## B2 CoAl(110) slab, 10.0 Å film
revPBE results
mean density of states in a window of roughly ±0.2 eV centred on E_F: 0.587 states/eV per atom